Calculated properties

monoclinic BaCaAg$_4$S$_4$ (C2/m)
functional: DFT-HSE06
calculated E$_{gap}$: 1.73 eV

monoclinic BiSb$_3$Se$_6$ (Cm)
functional: B1WC
calculated E$_{gap}$: 0.49 eV

trigonal Sc$_5$YO$_9$ (P31m)
functional: DFT-PBEsol
calculated E$_{gap}$: 3.53 eV

tetragonal RbBrF (I4/mmm)
functional: GW (G0W0 from r2SCAN)
calculated E$_{gap}$: 5.63 eV

alpha-tin monosulfide, pressurized to 3 GPa
functional: DFT (LDA)
calculated E$_{gap}$: 0.58 eV
observed: SnS (orthorhombic, Pnma) at ambient pressure: band gap = 1.08 eV

rhombohedral Sb$_2$InGaS$_6$ (R3)
functional: DD-r2SCANH
calculated E$_{gap}$: 1.56 eV

NaLiPdF6 (P312)
functional: DFT-PBEsol
calculated E$_{gap}$: 2.22 eV

C54 titanium disilicide, ε_[100] = -2.4%, uniaxial
functional: optB86b-vdW
calculated E$_{gap}$: 0.00 eV
observed: unstrained TiSi2 (face-centred orthorhombic, Fddd): band gap = 0 eV (a metal, no gap)

monoclinic Rb$_2$NaInCl$_4$ (P2/m)
functional: DFT-r2SCAN
calculated E$_{gap}$: 3.28 eV

orthorhombic In$_4$AlP$_4$As (Imm2), -1.5% (010) biaxial strain
functional: PBEsol+D3(BJ)
calculated E$_{gap}$: 0.85 eV

orthorhombic LaRu$_2$P$_2$ (Fmmm)
functional: r2SCAN+SOC
calculated E$_{gap}$: 0.00 eV
observed: LaRu2P2 (I4/mmm): band gap = 0 eV (a metal, no gap)

cubic MgHf$_3$P$_4$ (Pm$\bar{3}$m)
functional: HISS
calculated E$_{gap}$: 0.00 eV